According to rev-vdW-DF2, Rh(EtCp)(chd) adsorbed on Rh(111) precovered with 1.3 (EtCp) per nm² (1.57 nm² cell, chd: 1,3-cyclohexadiene) has a shortest C–Rh bond length between adsorbate and surface of 2.33 Å, a d_max(C-C) within the adsorbate of 1.54 Å and a longest rhodium-carbon bond length in the adsorbate of 2.40 Å.